- amorphous SiO2 with 4.1 OH per nm², O atom (in a molecule with no bond to the surface; bonded to C and Si) of intact adsorbed Si(nPr)(OMe)3, coverage 0.69 per nm²: PBEsol ΔSCF on r2SCAN+rVV10 geometries (remark: its lab check passed, but had no case like this; one small patch, and a learned potential made the glass; the surface is metastable, as it has a lower form) core-level O 1s binding energy (from the vacuum level of the adsorbate-free surface, calibrated to one measured line) 537.95 eV, core-level O 1s binding-energy shift (relative to the substrate's own line) -0.21 eV
- hydroxyl-covered monoclinic HfO$_2$($\bar{1}$11) with OH densities of 2.3 nm⁻² (terminal) and 2.3 nm⁻² (bridging), surface O atom (bonded to 3 Hf, and to Hf of the adsorbate; 1.0 Å below the adsorbate-free surface's top heavy atom) beside the adsorbed product of the step O-H* + HfI4 → O-HfI3* + HI, coverage 0.76 per nm²: r2SCAN ΔSCF on r2SCAN+rVV10 geometries (remark: its lab check passed, but had no case like this; the product may have lower forms) core-level O 1s binding energy (from the vacuum level of the adsorbate-free surface, calibrated to one measured line) 535.34 eV, core-level O 1s binding-energy shift (relative to the substrate's own line) 0.14 eV, initial-state part of the O 1s shift (relative to the substrate's own line) 0.24 eV, final-state (screening) part of the O 1s shift (relative to the substrate's own line) -0.10 eV